Within PBE0-D3(BJ) on r²SCAN+rVV10 geometries, the reaction Ta-O + H2S → Ta-SH + H-O of one molecule with one Ta-O bond in glassy Ta2O5 (at one 2.01 Å bond picked for a low transition state, with the attacked Ta bonded to 5 O, and the leaving O to 3 Ta at angles of 100° and 141° to the bond) (remark: a learned potential made the glass) is found to have a calculated band gap at Γ of the host cell before the molecule is added of 5.52 eV and a calculated Γ-point band gap of the supercell in the pre-reaction complex of 4.74 eV. Within r²SCAN+rVV10, the reaction Si-O + HCl → Si-Cl + H-O of one molecule with one Si-O bond in glassy Hf2Si2O5N2 (at one 1.58 Å bond picked for a low transition state, with the attacked Si bonded to 4 O, and the leaving O to 1 Si and 1 Hf at an angle of 139° to the bond) (remark: a learned potential made the glass) is found to have a calculated band gap at Γ of the host cell before the molecule is added of 3.14 eV. The reaction Sn-O + HF → Sn-F + H-O of one molecule with one Sn-O bond in glassy ZnSnO3 (at one 2.03 Å bond picked for a low product, with the attacked Sn bonded to 5 O, and the leaving O to 3 Sn at angles of 114° and 144° to the bond) was studied in PBE0-D3(BJ) on r²SCAN+rVV10 geometries (remark: a learned potential made the glass; the molecule splits at another bond first; the attacked bond doesn't fully break), where its calculated Eg(Γ) of the product cell equals 3.30 eV. Within PBE0-D3(BJ) on r²SCAN+rVV10 geometries, the reaction Si-Si + HCl → Si-Cl + H-Si of one molecule with one Si-Si bond in Si52N56H16 model of Si-rich a-SiN:H with 13% hydrogen content (at one 2.28 Å bond picked as typical, with the attacked Si bonded to 2 N and 2 Si, and the leaving Si to 2 N and 2 Si at angles of 86°, 102° and 119° to the bond) (remark: the glass is a bond-switching model; the attacked bond doesn't fully break) is found to have a calculated Eg(Γ) of the product cell of 3.93 eV. The reaction Ge-Se + HCl → Ge-Cl + H-Se of one molecule with one Ge-Se bond in glassy GeSe2 (at one 2.38 Å bond picked as typical, with the attacked Ge bonded to 4 Se, and the leaving Se to 2 Ge at an angle of 80° to the bond) was studied in PBE0-D3(BJ) on r²SCAN+rVV10 geometries (remark: a learned potential made the glass), where its calculated band gap at Γ of the host cell before the molecule is added equals 2.39 eV, its calculated Γ-point band gap of the supercell in the pre-reaction complex equals 2.39 eV and its calculated Eg(Γ) of the product cell equals 2.39 eV. Within r²SCAN+rVV10, the reaction Ge-S + HBr → Ge-Br + H-S of one molecule with one Ge-S bond in glassy GeS2 (at one 2.22 Å bond picked as typical, with the attacked Ge bonded to 4 S, and the leaving S to 2 Ge at an angle of 106° to the bond) (remark: a learned potential made the glass; the highest of 2 saddles) is found to have a calculated band gap Eg at Γ for the transition structure of 1.61 eV. Within r²SCAN+rVV10, the reaction Si-O + HBr → Si-Br + H-O of one molecule with one Si-O bond in B/P co-doped amorphous silica (3 B and 2 P per 14 Si, Si28B6P4O75 supercell) (at one 1.61 Å bond picked as typical, with the attacked Si bonded to 4 O, and the leaving O to 2 Si at an angle of 150° to the bond) (remark: the glass is a bond-switching model) is found to have a calculated band gap at Γ of the host cell before the molecule is added of 5.61 eV, a calculated Γ-point band gap of the supercell in the pre-reaction complex of 5.54 eV, a calculated band gap Eg at Γ for the transition structure of 4.95 eV and a calculated Eg(Γ) of the product cell of 5.50 eV. Within PBE0-D3(BJ) on r²SCAN+rVV10 geometries, the reaction Ge-Se + H2 → Ge-H + H-Se of one molecule with one Ge-Se bond in glassy GeSe (at one 2.38 Å bond picked as typical, with the attacked Ge bonded to 2 Se and 2 Ge, and the leaving Se to 2 Ge at an angle of 105° to the bond) (remark: a learned potential made the glass) is found to have a calculated band gap at Γ of the host cell before the molecule is added of 1.97 eV, a calculated Γ-point band gap of the supercell in the pre-reaction complex of 1.98 eV, a calculated band gap Eg at Γ for the transition structure of 1.72 eV and a calculated Eg(Γ) of the product cell of 1.96 eV. The reaction P-O + CH3OH → P-OCH3 + H-O of one molecule with one P-O bond in phosphosilicate glass (PSG) with P:Si = 1:8 (Si32P4O74 model) (at one 1.59 Å bond picked for a low transition state, with the attacked P bonded to 4 O, and the leaving O to 1 P and 1 Si at an angle of 136° to the bond) was studied in PBE0-D3(BJ) on r²SCAN+rVV10 geometries (remark: the glass is a bond-switching model), where its calculated band gap at Γ of the host cell before the molecule is added equals 7.93 eV, its calculated Γ-point band gap of the supercell in the pre-reaction complex equals 6.52 eV and its calculated Eg(Γ) of the product cell equals 7.89 eV. The reaction Si-C + H2S → Si-SH + H-C of one molecule with one Si-C bond in amorphous SiOCN containing 11 atomic percent hydrogen (modeled as Si40O40N18C10H14) (at one 1.88 Å bond picked as typical, with the attacked Si bonded to 2 O, 1 N and 1 C, and the leaving C to 2 H and 2 Si at angles of 106°, 106° and 129° to the bond) was studied in PBE0-D3(BJ) on r²SCAN+rVV10 geometries (remark: the glass is a bond-switching model), where its calculated band gap at Γ of the host cell before the molecule is added equals 6.04 eV, its calculated Γ-point band gap of the supercell in the pre-reaction complex equals 5.73 eV, its calculated band gap Eg at Γ for the transition structure equals 5.21 eV and its calculated Eg(Γ) of the product cell equals 5.88 eV. The reaction B-N + CH3OH → B-OCH3 + H-N of one molecule with one B-N bond in amorphous SiBCN containing 8 atomic percent hydrogen (modeled as Si28B24N54C8H10) (at one 1.46 Å bond picked for a low transition state, with the attacked B bonded to 2 N and 1 C, and the leaving N to 1 B and 2 Si at angles of 109° and 114° to the bond) was studied in PBE0-D3(BJ) on r²SCAN+rVV10 geometries (remark: the glass is a bond-switching model; this glass's gap and easiest reactions may be those of defects; the attacked bond doesn't fully break), where its calculated band gap Eg at Γ for the transition structure equals 4.48 eV and its calculated Eg(Γ) of the product cell equals 4.46 eV. Within PBE0-D3(BJ) on r²SCAN+rVV10 geometries, the reaction Ga-O + HCl → Ga-Cl + H-O of one molecule with one Ga-O bond in glassy Ga2O3 (at one 1.84 Å bond picked as typical, with the attacked Ga bonded to 4 O, and the leaving O to 3 Ga at angles of 114° and 114° to the bond) (remark: a learned potential made the glass; the molecule falls apart with no barrier; the attacked bond doesn't fully break) is found to have a calculated Eg(Γ) of the product cell of 4.32 eV.